Calculated properties

According to r2SCAN meta-GGA, oxygen vacancy (V_O) close to the interface between amorphous HfO2 and amorphous Al2O3 (site in the amorphous HfO2 film, 0.9 Å off interface 1, bonds to 1 aluminum and 2 hafnium) (remark: one site in one model; shallow levels aren't counted; the defect moves or rebonds away from this site; a lower structure may be missing) has a preferred charge state for a Fermi level at the valence band top of amorphous HfO2 of 2 e and a stable charge state at the CBM of amorphous HfO2 of 0.00 e.
According to HSE06 on r2SCAN geometries, an H atom (neighbours Zn at 1.62 Å (which has 3 O), Zn at 1.66 Å (3 O); nearest O at 2.45 and 2.49 Å) at an O vacancy with one H 3.0 Å away (charge -1; as H on metal; the missing O was bonded to 1 In and 3 Zn; the metals nearest to the vacant site are Zn at 1.4 Å, Zn at 1.5 Å, In at 2.1 Å, Zn at 2.5 Å and Zn at 3.2 Å) in amorphous In-Zn oxide (In:Zn = 1:3) (remark: such values missed their lab check, which had only other elements; a learned potential made the glass; it may ionize in a larger cell; metals trap two of the electrons, and in HSE06 such forms are almost never as stable as charge +1; the sign means little, as η is near 1) has a nuclear quadrupole coupling constant C_Q of ²H of 0.055 MHz and an electric field gradient asymmetry parameter of 0.96.
According to ωB97M-V/SMD//B3LYP-D4, the cleavage of the Si–N bond of the silicon nitride cluster model SiF3-NHSiF3 by H3PO4 in aqueous solution (extra explicit waters: 3, etchant: 1 M, mechanism: associative) (remark: this method missed its lab check) has a free energy of the pre-reaction complex with respect to the isolated reactants at 25 °C of 21.8 kJ mol⁻¹, a Gibbs free energy of the first transition state (Si-O bond formation and 2 H transfers) relative to the separated reactants at 25 °C of 27.8 kJ mol⁻¹, a relative free energy ΔG of the adduct IM1 at 25 °C (separated reactants taken as zero) of -19.1 kJ mol⁻¹, a G_rel(TS2) at 25 °C (Si–O bond making, isolated reactants = 0) of 15.2 kJ mol⁻¹, a Gibbs energy ΔG of the 2nd intermediate (addition complex) relative to the infinitely separated reactants at 25 °C of 5.9 kJ mol⁻¹ and a ΔG(TS3, H transfer) vs. separated reactants at 25 °C of 24.4 kJ mol⁻¹.
At the HSE06 on r2SCAN geometries level, a Zn atom (bonded to 4 O; 3.47 Å from the defect) (the lower in coupling of 2 such) at an O vacancy (charge 0; the missing O was bonded to 2 Ga and 2 Zn; nearest metals Ga at 1.5 Å, Ga at 1.6 Å, Zn at 2.5 Å, Zn at 2.8 Å and Zn at 3.3 Å) in amorphous InGaZnO_x (In/Ga/Zn molar ratio 1/1/4) (remark: such values missed their lab check; a learned potential made the glass; includes a lasting rearrangement of the glass) shows a nuclear quadrupole coupling constant C_Q of ⁶⁷Zn of -8.1 MHz.
At the HSE06 (relaxed in HSE06) level, the chlorine-on-oxygen substitutional defect in amorphous indium-gallium-zinc oxide (In:Ga:Zn molar ratio of 2:3:1) (Fermi energy set to the CBM, with respect to ½Cl2 and ½O2) (remark: a learned potential made the glass; not checked against measurements) shows a σ(E_f) over sites, q = +1 of 0.36 eV.
At the HSE06 hybrid DFT level, a pair made of Ti on the Hf site and a H interstitial defect in HZO [#7] (polar orthorhombic phase, Hf and Zr in alternate (001) planes, charge -2, spin 1/2, about C1 symmetry, nucleus: Zr with 7 O at 2.05 to 2.25 Å, 3.42 Å from the atom with the most spin) (remark: hardly checked against measurements for such a metal; the isotropic part is numerically unsure by about 3 MHz; the isotropic part lacks core polarization) shows a ⁹¹Zr isotropic hyperfine coupling constant of -3.96 MHz.
At the r2SCAN meta-GGA level, vacancy-mediated migration of Ca in tetragonal Al3Ru2 [#139] (Ru sublattice, paired with V_Ru, rich limits at the elemental references or the onset of spontaneous vacancy formation, other compounds not considered) (remark: this method missed its lab check; diffusion in real samples may be far faster) shows a Ru-rich activation energy for diffusion via equilibrium vacancies of 4.96 eV and an Al-rich activation energy for diffusion via equilibrium vacancies of 3.05 eV.
According to r2SCAN+rVV10, the reaction O-H* + O-SiH(NMe2)2* → (O)2SiH(NMe2)* + HNMe2 (later ligand exchange; following O-H* + SiH(NMe2)3 → O-SiH(NMe2)2* + HNMe2; the grafted Si is bonded to one O of the surface) on hydroxylated m-HfO2(-111) with 2.3 terminal and 2.3 bridging OH per nm² (1.31 nm² surface cell) has a slab HOMO energy vs. vacuum before reaction of -5.19 eV and a vacuum-referenced LUMO level of the slab prior to the reaction of -1.62 eV.
At the r2SCAN meta-GGA level, Co on the Zn site in cubic MgSe4Zn3 [#215] (atomically ordered alloy) shows a QTAIM charge of the Co atom with the defect in the +1 charge state of 0.91 e, a QTAIM charge of the Co atom with the defect in the 0 charge state of 0.85 e and a QTAIM charge of the Co atom with the defect in the -1 charge state of 0.54 e.
According to HSE06 ΔSCF on r2SCAN+rVV10 geometries, a Ga atom (in C2H6Ga; bonded to 2 C, and to 2 O of the surface) of the adsorbed product of the step O-H* + GaMe3 → O-GaMe2* + CH4 on Ge(100)-(2×1), with one OH and one H on each dimer, and every OH on the same side of the row (coverage 0.78 per nm²) (remark: not checked against measurements; the product may have lower forms) has a shift in gallium 2p3/2 core-electron binding energy (ΔCEBE) from Ga bonded to 3 C in the free Ga(CH₃)₃ molecule of -1.58 eV.
At the RPBE//rev-vdW-DF2 level, surface Al–CH3CH(CH2)CH3 bond scission, Al(CH3CH(CH2)CH3)2(CH2CHCH2)* → Al(CH3CH(CH2)CH3)(CH2CHCH2)* + CH3CH(CH2)CH3*, on the Al-terminated (100) surface of NiAl shows an intrinsic activation energy of the surface step, from the adsorbed reactant of 0.34 eV and an apparent activation barrier, referenced to the gas-phase reactant of -0.78 eV.
According to DFT (PBEsol), antipolar orthorhombic (Pbca) HfO2 with Y on 12.5% of the cation sites and compensating vacancies on 3.12% of the O sites, with the dopants clustered on neighbouring sites (relaxed lattice, Hf28Y4O62 simulation cell) has a shortest cell edge in the pseudocubic setting of 5.038 Å, an intermediate axis length of the pseudocubic unit cell of 5.109 Å and a longest pseudocubic lattice parameter of 5.227 Å.
At the r2SCAN meta-GGA level, an O atom (bonded to 1 In, 2 Ga and 1 Zn; 3.38 Å from the defect) at an O vacancy holding one H (charge -1; as H on metal; the missing O was bonded to 2 In, 1 Ga and 1 Zn; nearest metals Ga at 1.6 Å, In at 2.1 Å, In at 2.2 Å, Zn at 2.9 Å and Zn at 3.0 Å) in amorphous InGaZnO_x (In/Ga/Zn molar ratio 3/2/1) (remark: not checked against measurements; a learned potential made the glass; it may ionize in a larger cell; metals trap two of the electrons, and in HSE06 such forms are almost never as stable as charge +1; without the cell's charged background, about 0.2 eV higher per unit of positive charge; with the core hole its sign may differ) shows an initial-state O 1s core-level binding energy shift relative to the O average in the defect-free film of 0.00 eV and an initial-state O 1s core-level binding energy shift relative to the same atom in the defect-free structure of -0.17 eV.
At the ωB97M-V//r2SCAN+rVV10 level, the reaction Ni* + F* + CH3OH(g) → Ni(OCH3)* + HF(g) at a top Ni atom (originally bonded to 5 F) on NiF2 surface with (110) orientation (surface unit cell of 1.20 nm²) (remark: not checked against measurements) shows a ligand uptake energy (negative = exothermic) of -0.04 eV.
According to DFT (PBEsol), gold interstitial at an edge dislocation with Burgers vector b = 1/2⟨110⟩ in cubic gold [#225] (slip vector 1/2⟨110⟩ on (111), line sense along ⟨112⟩, one defect per 10.0 Å of dislocation length) (remark: the same calculation in r2SCAN missed its lab check in other metals; may not be converged with the cell's size) has a defect–dislocation binding energy, positive for attraction of 2.19 eV.
At the RPBE level, a single Pt adatom at a B step (with a triangular microfacet) of Hf(0001) (remark: the same calculation in r2SCAN+rVV10 missed its lab check on metal adatoms; the program warned about an electronic state) shows an adsorption energy at the step foot, relative to the free atom (negative = bound) of -7.111 eV.